According to r2SCAN+U, Bi3MnO7 (space group Pm) has a largest spin moment within a sphere of 2.66 μB and a best other order less best altermagnet of -68 meV per magnetic atom.
At the r²SCAN level, Heusler MnFe₂Si shows a largest spin moment within a sphere of 2.76 μB.